Li3CuCl4 [R3m] was studied in r2SCAN+D3(BJ), where its E_f equals -1.72 eV per atom.

Within r²SCAN, Co2PdPtSi2 [P4mm] is found to have an E_f of -0.48 eV per atom.

Within HSE06, Sc2In3 [P4/m] (remark: doubtful: it includes the strain energy of another functional's geometry) is found to have an E_f of -0.46 eV per atom.

Within PBEsol, Fe5Co3Pd2 [C2/m] is found to have an E_f of 0.04 eV per atom.

Ti6O2N [P42/mnm] was studied in PBEsol, where its E_f equals -1.77 eV per atom.

Within vdW-DF-C09, CoNiSi [Pnma] is found to have an E_f of -0.55 eV per atom.

CdHg4Se4Te [I-4m2] was studied in r²SCAN, where its E_f equals -0.32 eV per atom.

Mg3Ir2RhIn3 [P-62m] was studied in PBEsol, where its E_f equals -0.29 eV per atom.

Within MACE-MPA-0 (machine-learned potential), Au8Cu [I4/mmm] is found to have an E_f of 0.00 eV per atom.

Within SevenNet-0 (machine-learned potential), CrBr2 [P42/mnm] is found to have an E_f of -0.80 eV per atom. In experiments on CrBr2 (monoclinic, C2/m), the formation enthalpy is -298 kJ/mol, or -1.03 eV/atom.

Within WC, CGaTi2 [R3m] is found to have an E_f of -0.80 eV per atom.

Within PET-OMat-S (machine-learned potential), AsBa2PRu2 [Imma] is found to have an E_f of -0.74 eV per atom.

Within HSE06, H4Li3NaSe4 [P2] is found to have an E_f of -0.71 eV per atom.

An ultrathin sheet of Bi3InSb2Te9 [Cm] (thickness 1 layer) was studied in SevenNet-0+D3(BJ) (machine-learned potential), where its E_f equals -0.14 eV per atom.

Within r2SCAN+D3(BJ)-ATM+SOC, an ultrathin sheet of MoSe4Ta [Pm] (thickness 1 layer) (remark: doubtful: it includes the strain energy of another functional's geometry) is found to have an E_f of -0.76 eV per atom.

Within r²SCAN, FeMn [P-6m2] is found to have an E_f of 0.54 eV per atom.

Within LDA, Ir2SbAsTe2 [P21] (remark: doubtful: it includes the strain energy of another functional's geometry) is found to have an E_f of -0.43 eV per atom.

IrNb6W [Amm2] was studied in rev-vdW-DF2 (remark: doubtful: it includes the strain energy of another functional's geometry), where its E_f equals -0.22 eV per atom.

PdRh2Ru [R-3m] was studied in vdW-DF3-opt2 (remark: doubtful: it includes the strain energy of another functional's geometry), where its E_f equals 0.02 eV per atom.

Ti6Ge2Pt [P-62m] was studied in PET-OMat-S (machine-learned potential), where its E_f equals -0.62 eV per atom.

AgPd2Zn [P4/mmm] was studied in PBEsol, where its E_f equals -0.35 eV per atom.

An ultrathin sheet of S6TaZr2 [C2/m] (thickness 1 layer) was studied in r2SCAN+D3(BJ), where its E_f equals -1.56 eV per atom.

Within vdW-DF3-opt1, BaCaSn [Pnma] (remark: doubtful: it includes the strain energy of another functional's geometry) is found to have an E_f of -0.75 eV per atom.

Al3NiPt2Zr3 [P-62m] was studied in HSE06 (remark: doubtful: it includes the strain energy of another functional's geometry), where its E_f equals -1.05 eV per atom.